First-principles data

crystal; system; method; remark; Zn 2p3/2 binding energy (referenced to the vacuum level of the adsorbate-free surface, calibrated to one measured line) [eV]
hydroxylated monoclinic HfO2(001), with 7.6 bridging OH per nm²; "Zn atom (in C2H5Zn; bonded to C, and to 3 O of the surface) of the adsorbed product of the step O-H* + ZnEt2 → O-ZnEt* + C2H6, coverage 0.95 per nm²"; r2SCAN ΔSCF on r2SCAN+rVV10 geometries; "its lab check passed, but had no case like this; its calibration, in a metal, may not carry over; the product may have lower forms"; 1026.36
hydroxylated wurtzite ZnO(0001), with 5.6 bridging OH per nm²; "surface Zn atom (bonded to 4 O; 1.3 Å below the adsorbate-free surface's top heavy atom; one of 2 alike) beside reacted iPrOH (split into C3H7O (on Zn) and H (on O)), coverage 0.92 per nm²"; HSE06 ΔSCF on r2SCAN+rVV10 geometries; "the slab has an unscreened polarization field; the slab's own field lowers the top's lines by roughly 0.2 eV against the substrate's; its calibration, in a metal, may not carry over; other products may be lower"; 1024.79
bare (11-20) face of 4H-SiC; "Zn atom (in C2H5Zn; bonded to C, and to 2 C and 2 Si of the surface) of reacted ZnEt2 (split into C2H5Zn (on C and Si) and C2H5 (on Si)), adsorbed at an areal density of 0.93/nm²"; HSE06 ΔSCF on r2SCAN+rVV10 geometries; "its lab check passed, but had no case like this; its calibration, in a metal, may not carry over; other products may be lower"; 1027.71